Calculated properties

We ran MACE-MPA-0+D3(BJ) (machine-learned potential) on Al<sub>2</sub>As<sub>2</sub>BSb in No. 44 and found that its shear modulus (Hill average) is 32.62 GPa and its Young's modulus (Hill average) is 86.97 GPa.
We ran SevenNet-l3i5 (machine-learned potential) on Ta2TiCN2 in Cm and found that its shear modulus (Hill average) is 104.0 GPa and its Young's modulus (Hill average) is 270.9 GPa.
When α-Ge is calculated with PBE, the shear modulus (Hill average) is 44.70 GPa, the Young's modulus (Hill average) is 107.2 GPa, the elastic constant C11 is 104.2 GPa, the elastic constant C12 is 37.06 GPa, the elastic constant C44 is 54.15 GPa and the Poisson's ratio (Hill average) is 0.199. In the lab, it shows a shear modulus of 54.5 GPa (isotropic aggregate from single-crystal data), a Young's modulus of 132 GPa, a C11 of 128.35 GPa (single crystal, 298 K), a C12 of 49.4 GPa (298 K), a C44 of 67 GPa (single crystal, 293 K, ultrasonic) and a Poisson's ratio of 0.278 (diamond cubic, 125 to 375 K).
When InP in No. 187 is calculated with PET-OMAD-S (machine-learned potential), the shear modulus (Hill average) is 22.96 GPa, the Young's modulus (Hill average) is 62.11 GPa, the energy relative to the zinc blende structure is 340.5 meV/atom, the Poisson's ratio (Hill average) is 0.353, the longitudinal speed of sound in a polycrystal is 4.192 km/s and the transverse speed of sound in a polycrystal is 2.000 km/s. Experiment gives InP (F-43m) a shear modulus of 34 GPa, a Young's modulus of 86 GPa, a Poisson's ratio of 0.36 and a longitudinal speed of sound of 5.13 km/s. Experiment gives InP (zincblende, F-43m) a transverse speed of sound of 3.1 km/s (300 K).
We ran rev-vdW-DF2 on SSeZr in No. 156 and found that its shear modulus (Hill average) is 24.56 GPa, its Young's modulus (Hill average) is 59.75 GPa, its elastic constant C11 is 120.8 GPa, its elastic constant C12 is 24.91 GPa and its elastic constant C13 is 8.61 GPa.
When LiNSr in No. 131 is calculated with PBE, the shear modulus (Hill average) is 28.29 GPa, the Young's modulus (Hill average) is 72.36 GPa, the elastic constant C11 is 110.5 GPa, the elastic constant C12 is 22.38 GPa and the elastic constant C13 is 29.40 GPa.
When wurtzite InAs in P63mc is calculated with GFN1-xTB (tight binding), the shear modulus (Hill average) is 13.67 GPa, the Young's modulus (Hill average) is 37.77 GPa, the elastic constant C11 is 71.48 GPa, the elastic constant C12 is 46.75 GPa, the elastic constant C13 is 38.05 GPa and the elastic constant C33 is 91.07 GPa. In experiments on InAs (F-43m), the Young's modulus is 74 GPa. In experiments on InAs (zincblende, F-43m), the shear modulus is 31.4 GPa (isotropic polycrystal average).
When CaF<sub>6</sub>InLi in No. 163 is calculated with PBE, the shear modulus (Hill average) is 25.92 GPa, the Young's modulus (Hill average) is 67.24 GPa, the elastic constant C11 is 87.18 GPa, the elastic constant C12 is 39.82 GPa and the elastic constant C13 is 42.60 GPa.